MnTiP2O8 in P21/m, 300 K
functional: r²SCAN+U
median heat-carrier MFP: 36 nm
median vg (heat carriers): 3.2 km/s
median phonon scattering time for heat-carrying modes: 9.7 ps